Calculated properties

When a neutral Ge vacancy (site 2 of 6) in Si7CGe6 (space group P1) (28-atom cell, from the pure elements) is calculated with DFT-PBEsol (remark: doubtful: it includes the strain energy of another functional's geometry), the E_form is 1.94 eV.
When ordered Si0.5Ge0.375Sn0.125 (space group P3m1, No. 156) is calculated with optB86b-vdW, the theoretical ε(lowest unoccupied) − ε(highest occupied) is 0.000 eV.
When the (111) surface of Sc (space group Fm-3m) (5.4 Å film) is calculated with SCAN (remark: doubtful: it includes the strain energy of another functional's geometry), the surface energy per unit area is 1.23 J/m2.
We ran RPBE on CdAl2 (space group Immm, No. 71) (remark: doubtful: it relaxed to a cell whose proportions differ from the given one's by over 8%) and found that its bulk elastic modulus is 55 GPa.
When the PtAgCuZn (110) surface (space group Pmm2, No. 25) (4.5 Å film) is calculated with DFT-PBEsol (remark: doubtful: the k-mesh, or the interpolation on it, may be too coarse), the vacuum work function is 4.94 eV.
When the W3Ni (111) surface (space group Pm-3m, No. 221) (8.9 Å film) is calculated with DFT-PBEsol, the avg. NN distance rNN is 2.676 Å, the slab thickness between the outermost nuclei is 6.574 Å and the shortest interatomic distance d_min is 2.671 Å.
When the orthorhombic TiNiSi (001) surface (10.4 Å film) is calculated with DFT-PBEsol, the surface energy per unit area is 2.93 J/m2.
When O-site N (site 2 of 2) in NaInRe2O8 (space group I-4, No. 82) (1 in 16) is calculated with revPBE (remark: doubtful: it includes the strain energy of another functional's geometry), the energy of substitution is 4.49 eV.